Calculated properties

Calculations on a free-standing (101) slab of tetragonal (P42/nmc) ZrO2 with 5 cation layers (indexed on a 3.6 × 3.6 × 5.2 Å cell, in-plane lattice relaxed, with areas as cut, bare) with one-shot HSE06 on r2SCAN+rVV10 orbitals and geometries (remark: this method missed its lab check; the k-mesh can miss a band edge) yield an ionisation energy (from the bulk band edge, mean of both faces) of 8.44 eV. Calculations on a free-standing (110) film of 8 cation layers cut from polar orthorhombic (Pca21) HfO2 (polar axis c, with 1 × (O replaced by NH) on each face per 36 Å² cell) with one-shot HSE06 on r2SCAN+rVV10 orbitals and geometries (remark: not checked against measurements; sensitive to the arrangement of H; the k-mesh can miss a band edge) yield an ionisation energy (mean of both faces) of 6.14 eV, an electron affinity (mean of both faces) of 1.28 eV and a theoretical band gap (counting any surface states) of 4.86 eV. With one-shot HSE06 on r2SCAN+rVV10 orbitals and geometries, we obtain for an unsupported 8-cation-layer (011) slab cleaved from ferroelectric o-Hf0.5Zr0.5O2 (Pca21) (polar axis c, Hf and Zr in alternate planes, at +3% biaxial strain, bare, faces named by its polarization as cut) (remark: not checked against measurements; the film left that phase as it relaxed, and what it became depends on the search; the k-mesh can miss a band edge) an ionisation energy (polarization's positive face) of 7.06 eV, an ionisation energy (polarization's negative face) of 7.07 eV, an electron affinity (polarization's positive face) of 1.55 eV, an electron affinity (polarization's negative face) of 1.56 eV and a theoretical band gap (counting any surface states) of 5.51 eV.